First-principles data

compound & case & method & remark & net Rh growth per cycle at 100 °C [atoms/nm²] & net Rh growth per cycle at 200 °C [atoms/nm²] & net Rh growth per cycle at 300 °C [atoms/nm²] \\
\hline
thermal ALD of Rh on Rh(111) from Rh(C2H4)2Cp, then O2, then CH3OH & doses: 10 Pa for 2 s then 100 Pa for 10 s then 100 Pa for 10 s, with 5 s purges & a mean-field microkinetic model on RPBE//rev-vdW-DF2 (worse than guessing on published processes) & this model missed its lab check; depends on steps whose barriers are unknown; the model has no sink for the precursor's carbon, so any that stays limits growth; no growth of Rh, with solid RhO2 favoured; that may be false, as this functional puts deposition too far uphill & 0.00 & 0.00 & 0.00 \\